{"formula": "β-Si₃N₄", "case": "Bi at the Si position (Bi_Si), charge state -1, Bi relaxed off-center, resembling an interstitial–vacancy pair", "xc": "hybrid DFT (HSE06)", "remark": "its small supercell probably lowers the symmetry", "shortest Bi–N distance among the neighbors of Bi and of its initial site [Å]": 2.15, "k_stretch(Bi–N) for the N closest to Bi among those adjacent to it or to its initial site [eV/Å²]": 11.4, "interatomic distance from Bi to each of its 2nd to 3rd nearest N among the neighbours of Bi and of its original site [Å]": 2.18, "Bi–N bond-stretching force constant k (2nd–3rd closest N among the neighbours of Bi and of its original site) [eV/Å²]": 9.7, "d(Bi–N) for the 4th closest N atom among the neighbours of Bi and of its initial site [Å]": 3.64, "longitudinal spring constant between bismuth and its 4th nearest nitrogen atom among the neighbors of its relaxed and initial positions [eV/Å²]": -0.9}